First-principles data

Q: What does PET-OMat-S (machine-learned potential) give for Hf2MoGe2 (space group P4/mbm) (remark: without LO-TO splitting)?
A: The highest optical phonon frequency at Γ is 276 1/cm.